r²SCAN+rVV10 run on Be/Sn co-substituted wurtzite GaN with cation-site fractions of 8.33% Be and 8.33% Sn, cell and ions relaxed to zero stress, single Ga40Be4Sn4N48 SQS cell finished: average bond length lav of Ga = 1.945 Å